| Compound | Symmetry | System | Theory | Remark | Typical F–F nearest-neighbor distance [Å] | Typical interatomic distance from fluorine to the closest rhodium atom [Å] | Typical interatomic distance from fluorine to the closest aluminum atom [Å] | Typical Rh–Rh nearest-neighbor distance [Å] | Typical interatomic distance from rhodium to the closest aluminum atom [Å] | Typical Al–Al nearest-neighbor distance [Å] |
|---|---|---|---|---|---|---|---|---|---|---|
| RhAl | Pm-3m, no. 221 | F randomly substituted for Rh, 2.8 per 100 lattice sites, or 6% of the Rh sites | PBEsol | many defects may have changed form on relaxing | 4.73 | 2.60 | 1.98 | 2.95 | 2.55 | 2.95 |